| formula | symmetry | method | result |
|---|---|---|---|
| Be3WN4 | #31 | r2SCAN | E_f -1.0 eV per atom |
| KBiTeS | #11 | r²SCAN+rVV10 | density 5.43 g cm⁻³; E_hull (compound itself excluded from the hull) 25 meV per atom; energy of cohesion 3.08 eV per atom |